crystal & space group & case & theory & result \\
\hline
Ru2Pt & C2/c & - & DFT-r2SCAN & density of states within about 0.2 eV of the Fermi level 1.009 states/eV per atom \\
Nb4W & R-3m & - & DFT-HSE06 & density of states within about 0.2 eV of the Fermi level 0.905 states/eV per atom \\
VPd2 & Immm & - & r2SCAN+rVV10+SOC & density of states within about 0.2 eV of the Fermi level 0.790 states/eV per atom; mean Fermi velocity 4.196 10⁵ m/s \\
Ta5Rh & P4/mmm & +1% biaxial strain in the (001) plane & DFT (LDA) & density of states within about 0.2 eV of the Fermi level 0.832 states/eV per atom \\
Nb3Cu2 & I4/mmm & on the lattice of V3Cu2 & DFT-HSE06 & density of states within about 0.2 eV of the Fermi level 0.492 states/eV per atom \\
TaAu & Cmme & - & DFT-PBEsol & density of states within about 0.2 eV of the Fermi level 0.710 states/eV per atom; mean Fermi velocity 4.784 10⁵ m/s \\
MgHfAu4Zn2 & P4/mmm & - & DFT-r2SCAN & density of states within about 0.2 eV of the Fermi level 0.353 states/eV per atom \\
ZrRuAl & P-62m & - & HSE12 & density of states within about 0.2 eV of the Fermi level 0.521 states/eV per atom \\
Ti4MoWC4 & Pm & +1.5% biaxial strain in the (001) plane & r2SCAN+rVV10 & density of states within about 0.2 eV of the Fermi level 0.305 states/eV per atom \\
TiAg3Te4 & P-43m & - & DFT (LDA) & density of states within about 0.2 eV of the Fermi level 0.921 states/eV per atom \\
Zr2Al & I4/mcm & +3% uniaxial strain along [100] & DFT-PBEsol & density of states within about 0.2 eV of the Fermi level 1.115 states/eV per atom; energy relative to the unstrained cell 4.532 meV/atom; uniaxial stress, positive in tension 2.576 GPa \\
CoNiAl2 & P4/mmm & on the lattice of CoNiZn2 & DFT-r2SCAN & density of states within about 0.2 eV of the Fermi level 0.248 states/eV per atom; mean Fermi velocity 8.028 10⁵ m/s; spin polarisation near the Fermi level 33.76 %; largest spin moment on one atom 0.961 μB \\
IrPt2Ag & Pmmm & on the lattice of IrPt2Cu & DFT-HSE06 & density of states within about 0.2 eV of the Fermi level 0.703 states/eV per atom; mean Fermi velocity 3.777 10⁵ m/s \\
Au2CuPd2Sn & R3m & - & DFT-HSE06 & density of states within about 0.2 eV of the Fermi level 0.293 states/eV per atom \\
PtCdAg2 & P-6m2 & - & DFT (LDA) & density of states within about 0.2 eV of the Fermi level 0.359 states/eV per atom; mean Fermi velocity 8.835 10⁵ m/s \\
Hf2NiAu & P4mm & on the lattice of Ti2NiAu & revTPSS & density of states within about 0.2 eV of the Fermi level 0.524 states/eV per atom; mean Fermi velocity 4.377 10⁵ m/s \\